First-principles data

monoclinic HfO2 in P21/c, S on O's site next to a vacancy of Hf, charge -1, spin 1/2, on the O site with 3 Hf at a mean 2.08 Å, about C1 symmetry, nucleus: Hf with 6 O at 1.96 to 2.24 Å and 1 S at 2.77 Å, 2.77 Å from the atom with the most spin; HSE06 hybrid DFT (remark: this charge is never the stable one; the isotropic part lacks core polarization); Hf-177 isotropic HFCC: 4.03 MHz; ¹⁷⁷Hf dipolar HFC A_dip (A∥ = A_iso + 2A_dip): 0.54 MHz
ordered Hf0.5Zr0.5O2 in Pc, La–F defect pair (La_Zr–F_O), polar orthorhombic phase, Hf and Zr in alternate (001) planes, charge +1, spin 1/2, on the O site with 2 Hf and 1 Zr at a mean 2.11 Å, about C1 symmetry, nucleus: Hf with 7 O at 2.02 to 2.27 Å, 4.02 Å from the atom with the most spin; r²SCAN on HSE06 geometries (remark: a lower, rearranged state exists; the isotropic part lacks core polarization); Hf-177 isotropic HFCC: 11.9 MHz; ¹⁷⁷Hf dipolar HFC A_dip (A∥ = A_iso + 2A_dip): 5.16 MHz